## P63/mmc Li3P(0001) on R-3c Al2O3(0001)
r2SCAN+rVV10 results
work of separation per unit area: 1.74 J/m2
shortest interatomic distance across the interface: 1.86 Å
interface dipole: -1.17 eV